With DFT (PBEsol), we obtain for the Zn<sub>Cu</sub> defect in Au<sub>3</sub>CuNi<sub>2</sub>Sn<sub>2</sub> (No. 38) (1 in 4) a density of states within about 0.4 eV of the Fermi level of 0.484 states/eV per atom.

Calculations on ZrTiN2 (P4/mmm) with DFT (PBE) yield a density of states within about 0.4 eV of the Fermi level of 0.426 states/eV per atom.

With r2SCAN meta-GGA, we obtain for V2CN (P4/mmm) a density of states within about 0.4 eV of the Fermi level of 0.666 states/eV per atom.

Calculations on V substituting for Si (site 6 of 6) in Si6CGe5 (P3m1) (1 in 18) with DFT (PBE) yield a density of states within about 0.4 eV of the Fermi level of 0.151 states/eV per atom, a spin polarisation near the Fermi level of 35.00 %, a net spin moment of the cell of 1.26 μB and a largest spin moment on one atom of 1.488 μB.